Calculated properties

ClF₂P (space group P2₁/m) / r²SCAN+rVV10 / volume 20 Å³/atom
Ba₂BiO₆Ta (space group C2/m) / HSE06 hybrid DFT / volume 16 Å³/atom